Crystal  Space group  System  Theory  Remark  Result
a-SiO2 terminated by OH at an areal density of 4.1 nm⁻²  -  loss peak (mostly the O-H stretch of hydrogen-bonded OH bonded to Si) in the infrared difference spectrum (after less before, reacting groups only, field normal to the surface, 20 cm-1 line width) of the step O-H* + Si(nPr)(OMe)3 → O-Si(nPr)(OMe)2* + MeOH, 1.5 nm² cell  r2SCAN+rVV10  such values missed their lab check in r2SCAN+rVV10; one small patch, and a learned potential made the glass; the product may have lower forms  harm. freq. 3600 cm^-1
pristine monoclinic HfO2(001)  -  O atom (in O2; bonded to O, and to 2 Hf of the surface; O-O 1.40 Å, O-surface Hf 2.19 to 2.30 Å) of reacted O3 (split into O2 (on Hf) and O (on Hf and O)), coverage 0.95 per nm²  r2SCAN on r2SCAN+rVV10 geometries  the surface is metastable, as it has a lower form; other products may be lower; less sure, as electrons probably drifted into a level that the hole pulls down  atoms-in-molecules (AIM) charge on O with the core vacancy present and its charge counted -0.31 e; Bader electron gain ΔN of the adsorbate in response to core ionization (overestimates the transferred charge) 0.56
bare Ru(0001)  -  C atom (in CH3AlCl; bonded to 3 H and Al) of reacted AlMeCl2 (split into CH3AlCl (on Ru) and Cl (on Ru)), coverage 0.99 per nm²  RPBE ΔSCF on r2SCAN+rVV10 geometries  its lab check passed, but had no case like this; other products may be lower  C 1s core-electron binding energy (CEBE) from E_F on a scale anchored to one measured line 283.08 eV
CH2CC/NiSi(111) with mixed Ni/Si termination  -  -  rev-vdW-DF2  -  closest C(ads)–Si(surf) contact 1.88 Å; closest C(ads)–Ni(surf) contact 2.12 Å; maximum C–C bond distance in the adsorbate 1.47 Å; d(C–H) in the adsorbate 1.10 Å
the reaction WOCl3* → WCl3* + O* on Si-terminated tetragonal WSi2(112)  -  -  RPBE//rev-vdW-DF2  this method puts whole depositions too far uphill; the surface itself rearranges  reaction energy E_rxn, non-interacting separate adsorbates -1.15 eV
the reaction AlF3* → AlF2* + F* on Al/Co-terminated CoAl(110)  -  -  rev-vdW-DF2  this method missed its lab check  barrier height from the adsorbed reactant to the transition state 0.64 eV; transition-state energy referenced to the vapor-phase reactant -1.21 eV
single Zr adatom on C49 ZrSi2(001) with mixed Si/Zr termination  -  ideal cut  r2SCAN  this method missed its lab check on pure metals' adatoms; its lowest form is Zr on Si's site plus Si adatom; a lower path may exist; uses lower magnetic states in which it wasn't relaxed; this ideal face wouldn't be stable in equilibrium  hopping barrier across [100] measured from the deepest metastable state on the hop path 3.14 eV; transition-state energy relative to the unreconstructed defect for migration perpendicular to [100] 3.20 eV
4H-SiC  P63mc  B on C's site next to P on Si's site, 4H polytype, charge 0, on the C site with 4 Si at 1.89 Å and the Si site with 4 C at 1.88 to 1.89 Å, atom: C with 1 P at 1.84 Å and 3 Si at 1.91 to 1.92 Å, 1.8 Å from the defect  HSE06 ΔSCF on r2SCAN geometries  such values missed their lab check  C 1s core-level shift relative to the same site in the perfect crystal 0.62 eV; C 1s core-level binding energy shift relative to the average over C sites in the perfect crystal 0.59 eV
Al(CH3O)(CH3)2* → Al(CH3)2* + CH3O* on Al-terminated Al3Ta(110)  -  -  harmonic transition-state theory on r2SCAN+rVV10//rev-vdW-DF2  the same calculation in rev-vdW-DF2 missed its lab check on barriers  log10 of the forward rate constant in s⁻¹ at 200 °C 3.7; log10 of the forward rate constant in s⁻¹ at 300 °C 5.2; log10 of the forward rate constant in s⁻¹ at 400 °C 6.3; common logarithm of the rate constant of the back reaction in s⁻¹ per site, at 300 °C and unit coverages 10.5; log10 of the reactive sticking coefficient at 300 °C 0.0
clean Mo(110)  -  C atom (bonded to O, and to 3 Mo of the surface) of intact adsorbed CO, coverage 0.89 per nm²  PBEsol ΔSCF on r2SCAN+rVV10 geometries  -  C 1s core-electron binding energy (CEBE) from E_F on a scale anchored to one measured line 284.81 eV
the reaction CHNH* → CH* + NH* on Si-terminated NiSi2(111)  -  -  optB88-vdW//rev-vdW-DF2  not checked against measurements  reaction energy E_rxn, non-interacting separate adsorbates 0.43 eV
non-crystalline In-Zn oxide of metal composition In:Zn = 1:3  -  O atom (bonded to 1 In and 3 Zn; 3.34 Å from the defect) at an O vacancy (charge 0; the missing O was bonded to 3 In and 1 Zn; nearest metals In at 2.0 Å, In at 2.0 Å, In at 2.7 Å, Zn at 2.7 Å and Zn at 2.9 Å)  LAK on r2SCAN geometries  such values missed their lab check; a learned potential made the glass; it may ionize in a larger cell  C_Q(¹⁷O) -2.21 MHz
POCl → PCl + O (gas phase)  -  -  r2SCAN-D4//ωB97X-D3(BJ)  not checked against measurements  energy required to break the bond at T = 0 K 6.42 eV
H3O⁺-promoted acid hydrolysis of the B–O bond of the BF2–OSi(OH)3 cluster in water (model of borosilicate glass)  -  3 further explicit waters, etchant at 1 mol/L, associative path  B3LYP-D4/C-PCM  this method missed its lab check; rough, as its top isn't a saddle; a lower path may exist; probably too high, as the hydronium must stay beside the bond  free energy rise between the two structures that determine the ωB97M-V barrier (25 °C) 38.4 kJ/mol
a-InGaZnO4 obtained at a quenching rate of 3 K ps⁻¹  -  O atom (bonded to 1 In, 1 Ga and 2 Zn; 3.47 Å from the defect) at interstitial H (charge -1; as a hydroxyl; nearest metals Ga at 2.4 Å, Ga at 2.5 Å, Zn at 2.5 Å, Ga at 2.8 Å and In at 2.8 Å)  r2SCAN  not checked against measurements; a learned potential made the glass; the structure isn't a minimum in HSE06; metals trap two of the electrons, and in HSE06 such forms are almost never as stable as charge +1; includes a lasting rearrangement of the glass; without the cell's charged background, about 0.2 eV higher per unit of positive charge; with the core hole its sign may differ  O 1s binding energy shift without final-state effects, relative to the O average in the defect-free film 0.10 eV; ΔE_B(O 1s, initial state) with respect to the same site in the defect-free cell -0.53 eV
amorphous In-Ga-Zn-O (In:Ga:Zn = 2:2:1)  -  Ga atom (bonded to 4 O at 1.84 to 1.88 Å), defect-free, quenched sample 6  r2SCAN with semicore states  such values missed their lab check; a learned potential made the glass  C_Q(⁷¹Ga) 17.0 MHz
cubic BN  F-43m  B vacancy, charge -3, no free-carrier scattering, 1e20 defects/cm³, 300 K, relaxation-time approximation  r2SCAN + T-matrix and Boltzmann transport  this method missed its lab check on dopants that give free carriers; the defect's scattering is probably a little low; a lower structure may have been missed; this charge state may not be the stable one  vibrational frequency below which modes carry 50% of the phonon heat flux 7.2 THz; phonon mean-free-path threshold below which 50% of heat conduction occurs 400 nm
hydrolytic cleavage of the Si–N bond of Si(NH2)2-NH in the cyclic silicon nitride cluster Si(NH2)2NH(SiH2NH) by aqueous acid (H3O⁺)  -  3 further explicit waters, etchant at 1 mol/L, associative path  DLPNO-CCSD(T)/CBS//B3LYP-D4 plus ωB97M-V/SMD solvation  this method missed its lab check; in ωB97M-V/SMD it lies below a neighboring minimum, so is no barrier from that side  G_rel of the 2nd TS (H transfer, 25 °C, reference: reactants at infinite separation) -3.8 kJ/mol; ΔG(separated reactants → TS3) at 25 °C with 2 H transfers in TS3 -7.0 kJ/mol
diamond-cubic Ge  Fd-3m  interstitial Na, charge +1, no free-carrier scattering, 1e20 defects/cm³  HSE06 (partly with r2SCAN force constants) + T-matrix and Boltzmann transport  the same calculation in r2SCAN missed its lab check on dopants that give free carriers  lattice thermal conductivity at room temperature with defect scattering from force-constant changes only (defect mass neglected) 52.6 W/m·K
interface between SiO2 and Si(001) in model 2  -  Si dangling bond (backed by three Si, a centre of the Pb family) near the interface, 1.2 Å into the Si from interface 2, total charge 0, reaction: Si-H + H2O → Si-OH + H2  RPBE  one path at one site in one model; not checked against measurements  energy change of the reaction (products minus reactants) -0.30 eV
amorphous In-Ga-Zn oxide (In:Ga:Zn = 5:1:3)  -  O atom (bonded to 2 In and 1 Zn at 1.99 to 2.09 Å), defect-free, quenched sample 1  r2SCAN with semicore states  such values missed their lab check; a learned potential made the glass  C_Q(¹⁷O) 4.25 MHz
Ni(CH3C(O)CHC(CH2)O)(ads) on Ni(111)  -  -  rev-vdW-DF2  -  shortest Ni-Ni bond length at the adsorbate/surface interface 2.26 Å; closest C(ads)–Ni(surf) contact 1.99 Å; closest O(ads)–Ni(surf) contact 2.03 Å; maximum C–C bond distance in the adsorbate 1.50 Å; longest Ni-O bond length in the adsorbate 1.96 Å; longest C-O bond length in the adsorbate 1.33 Å
Al + Xe system (two neutral atoms in free space)  -  lowest electronic state found, the interaction energy over the bare nuclei's repulsion  scalar-relativistic r2SCAN  not checked against measurements  Coulomb screening function at an internuclear distance of 2 Å 0.000938; Coulomb screening function at an internuclear distance of 2.2 Å 0.000529; Coulomb screening function at an internuclear distance of 2.4 Å 0.000294; Coulomb screening function at an internuclear distance of 2.6 Å 0.000159; Coulomb screening function at an internuclear distance of 2.8 Å 8.04e-05; Coulomb screening function at an internuclear distance of 3 Å 3.56e-05
Cu2O(100) with 5.6 bridging OH per nm² (a model of copper's native oxide), carrying the product of O-H* + RuO4 → O-RuO3(OH)*  -  reaction RuO3(OH)* + H2 → RuHO2(OH)2*, 1.43 nm² cell  optB88-vdW//r2SCAN+rVV10  not checked against measurements; a spin crossing wasn't calculated; its electronic state is in doubt; the precursor's own reaction is doubtful  E_a from the adsorbed state 1.44 eV; TS energy relative to separated reactants 1.34 eV